Simulation summary

Ni3Pd5Cu4 (P4/mmm) by DFT (PBEsol) → mean atomic volume 12.5 A^3/atom
PmUSn3 (C2/m) by DFT (r2SCAN) → mean atomic volume 28.0 A^3/atom
C₃CrMo₃ (Amm2) by DFT (r2SCAN) → formation enthalpy -0.01 eV per atom
In₂N₃Sc₂ (P-3m1), nonmagnetic calculation by DFT (r2SCAN) → calculated band gap Eg 0.00 eV